Simulation summary

Calculations on SnPbO2 (space group Pmn21) (2 + 2 superlattice) with r²SCAN+rVV10 yield an electron effective mass m* of 0.37 m0.
Calculations on GaAlCu2Te4 (space group #7) ((2,2) superlattice) with DFT (PBEsol) yield an electron effective mass m* of 0.07 m0.